compound	case	functional	remark	vacuum-level difference ΔE$_{vac}$ between the two sides (absolute value) [eV]
t-ZrO$_2$ (110) slab in vacuum (P42/nmc, 6 cation layers)	hkl in the 3.6 × 3.6 × 5.2 Å cell setting, 1 NH$_3$/26 Å² adsorbed on each face	PBEsol on r2SCAN+rVV10 geometries	not checked against measurements; it may have no barrier to the lower form; sensitive to the arrangement of H; only metastable	0.04
slab model of the monoclinic Hf$_{0.5}$Zr$_{0.5}$O$_2$ (011) surface (P21/c, free-standing, 8 cation layers)	cations ordered in alternating Hf and Zr planes, 5 H$_2$O per surface, in-plane cell area 38 Å²	LDA on r2SCAN+rVV10 geometries	not checked against measurements; some molecules are loosely bound and turn easily; sensitive to the arrangement of H	0.00
t-HfO$_2$ (110) slab in vacuum (P42/nmc, 6 cation layers)	hkl in the 3.6 × 3.6 × 5.2 Å cell setting, 1 HF/26 Å² adsorbed on each face	PBEsol on r2SCAN+rVV10 geometries	not checked against measurements; it may have no barrier to the lower form; sensitive to the arrangement of H; only metastable	0.02